Calculated properties

- InGa3P2Sb2 in C2: PBEsol+D3(BJ) (remark: doubtful: it includes the strain energy of another functional's geometry) mixing enthalpy with respect to I-42d In2PSb and I-42d Ga2PSb 6.872 meV atom⁻¹
- InGaPSb in Cc: PBEsol+D3(BJ) (remark: doubtful: it includes the strain energy of another functional's geometry) mixing enthalpy with respect to I-42d In2PSb and I-42d Ga2PSb 3.950 meV atom⁻¹
- In3GaP2Sb2 in C2: PBEsol+D3(BJ) (remark: doubtful: it includes the strain energy of another functional's geometry) mixing enthalpy with respect to I-42d In2PSb and I-42d Ga2PSb 5.067 meV atom⁻¹